Calculated properties

Within r2SCAN, calcium magnesium oxide (Pmmn) is found to have a largest Ca–ligand distance in the first coordination shell of 2.393 Å.
Within r2SCAN, MgHgZn$_{3}$Se$_{5}$ (R3m) (at the lattice parameters of MgHgZn$_{3}$S$_{5}$) is found to have an average nearest-neighbour interatomic distance of 2.372 Å and a mean distance d$_{avg}$ of the 4 nearest atoms from the Se site of 2.407 Å.
SrCaNCl (P63mc) was studied in PBEsol, where its conduction-band effective mass equals 0.71 mₑ.
Within PBEsol+DMFT, RuRh (P-6m2) is found to have a largest lasting magnetic moment of any d shell in the paramagnetic regime of 0.130 μ_B, a largest instantaneous d-shell magnetic moment of 1.619 μ_B and a quasiparticle mass enhancement factor m*/m$_{b}$ of 1.215.
Within PBEsol, TiNb$_{2}$Mo$_{5}$ (I4/mmm) is found to have a bulk elastic modulus of 235 GPa.
Within MACE-MPA-0 (machine-learned potential), orthorhombic Zr2SSeTe2 (No. 44) is found to have a lowest q = 0 optical phonon frequency ν$_{opt}$ (minus sign if imaginary) of 52.49 1/cm.
Within PBEsol, CoSi2 (P4/mmm) is found to have a near-Fermi-level density of states (DOS, window half-width ≈ 0.2 eV) of 0.599 states/eV per atom, an average v$_{F}$ of 2.921 10⁵ m/s, a spin polarization around the Fermi energy of -19.12 % and a maximum spin magnetic moment on a single atom of 0.114 μ_B.
Within r2SCAN, Al$_{3}$BN$_{3}$P (P3m1) is found to have a V/N of 10.9 Å3/atom.